First-principles data

crystal  method  remark  result
monoclinic AlGa3N4(010) [wurtzite (11-20)]/rhombohedral SnSb2Te4(0001) interface  r2SCAN+rVV10  -  interfacial work of separation 0.472 J m-2; closest atomic contact across the interface 2.84 Å; interface dipole barrier 0.624 eV
rhombohedral LaAlO3(0001)/hexagonal MoS2(0001) interface  r2SCAN+rVV10  -  interfacial work of separation 0.367 J m-2; closest atomic contact across the interface 2.94 Å; interface dipole barrier -0.110 eV
rhombohedral CaSnO3(0001)/tetragonal CaHI(001) interface  r2SCAN+rVV10  -  interfacial work of separation 0.271 J m-2; closest atomic contact across the interface 3.33 Å; interface dipole barrier -0.313 eV
hexagonal MnTe(0001)/cubic ZnSe(111)B interface, fit 2  r2SCAN+rVV10  -  interfacial work of separation 0.311 J m-2; closest atomic contact across the interface 2.64 Å; interface dipole barrier -0.954 eV
Pnna GeAsSe(001) on P42/mcm AgTaF6(001)  r2SCAN+rVV10  -  interfacial work of separation 0.571 J m-2; closest atomic contact across the interface 2.65 Å; interface dipole barrier -1.28 eV
cubic Au(110)/tetragonal AgInS2(110) interface  r2SCAN+rVV10  this method failed a lab check: work of separation  interfacial work of separation 1.20 J m-2
hexagonal InGaO3(0001)/trigonal HfSe2(0001) interface  r2SCAN+rVV10  -  interfacial work of separation 0.253 J m-2; closest atomic contact across the interface 3.10 Å; interface dipole barrier -1.07 eV
Im-3m Na(100) on Pnma Pd3B(110)  r2SCAN+rVV10  -  interfacial work of separation 1.66 J m-2; closest atomic contact across the interface 2.64 Å; Φ(film) − Φ(substrate) -2.27 eV
rhombohedral Y6WO12(10-11)/trigonal AlPO4(0001) interface  r2SCAN+rVV10  -  interfacial work of separation 2.51 J m-2; closest atomic contact across the interface 1.73 Å; interface dipole barrier -0.375 eV
monoclinic Ni3Sn4(001)/cubic LiGa(100) interface  r2SCAN+rVV10  -  interfacial work of separation 1.64 J m-2; closest atomic contact across the interface 2.34 Å; Φ(film) − Φ(substrate) 0.672 eV
orthorhombic Ga(001)/hexagonal Dy(10-10) interface  r2SCAN+rVV10  -  interfacial work of separation 2.62 J m-2; closest atomic contact across the interface 2.85 Å; Φ(film) − Φ(substrate) 0.732 eV
Pm-3m YMg(100) on P63/mcm Ta5N6(10-10)  r2SCAN+rVV10  -  interfacial work of separation 4.82 J m-2; closest atomic contact across the interface 2.39 Å; Φ(film) − Φ(substrate) -0.979 eV
Pt(111) in contact with Al2SiO5(101) (andalusite structure)  r2SCAN+rVV10  this method failed a lab check: a work of adhesion's change between two substrates  interfacial work of separation 0.830 J m-2; work of adhesion (capped at twice the metal surface energy) 0.828 J m-2; wetting angle 127 °
orthorhombic Gd3NbO7(100)/cubic La2Zr2O7(110) interface  r2SCAN+rVV10  -  interfacial work of separation 1.88 J m-2; closest atomic contact across the interface 2.14 Å; interface dipole barrier -0.915 eV
F-43m AlP(100) on I-42m Ag2ZnSnS4(001)  r2SCAN+rVV10  -  interfacial work of separation 1.72 J m-2; closest atomic contact across the interface 2.39 Å; interface dipole barrier 1.30 eV
cubic LiBr(100)/cubic SrTiO3(100) interface  r2SCAN+rVV10  -  interfacial work of separation 0.916 J m-2; closest atomic contact across the interface 2.01 Å; interface dipole barrier 3.23 eV